{"formula": "Li2SiSe3", "sg": "Cmc21", "xc": "SCAN", "electron band mass [m0]": 0.58}
{"formula": "SnHg3S4", "sg": "P-43m", "xc": "HSE06 hybrid DFT", "remark": "doubtful", "electron band mass [m0]": 0.63}
{"formula": "ScGa2BN4", "sg": "R3m", "xc": "HSE06 hybrid DFT", "electron band mass [m0]": 0.27}
{"formula": "2H-YCuO2", "sg": "P63/mmc", "case": "+2.4% biaxial strain in the (10-10) plane", "xc": "r2SCAN meta-GGA", "electron band mass [m0]": 0.71}
{"formula": "hexagonal cadmium telluride", "case": "+3.6% shear strain between [11-20] and [1-100]", "xc": "mTASK", "electron band mass [m0]": 0.13, "experimental value": "unstrained CdTe (F-43m): electron mass = 0.11 m_e (density-of-states)"}
{"formula": "carbon tetrafluoride phase II", "case": "at 2 GPa", "xc": "rVV10", "electron band mass [m0]": 0.65}
{"formula": "Ga2Al2NP3", "sg": "Cm", "case": "+2% biaxial strain in the (100) plane, other dimensions held", "xc": "HSE06 hybrid DFT", "remark": "doubtful", "electron band mass [m0]": 0.22}
{"formula": "CH4N2Se", "sg": "Pmc21", "xc": "HSE06+D3", "electron band mass [m0]": 1.76}